First-principles data

crystal  symmetry  case  method  remark  result
Mo3Cu  R-3m  -  LDA (VWN)  doubtful  ⟨v_F⟩ 4.151 10⁵ m/s
manganese sulfide  I-4m2  -1.5% biaxial strain in the (001) plane  DFT (PBE)  -  ε_⊥ (normal to the (001) plane) 2.059 %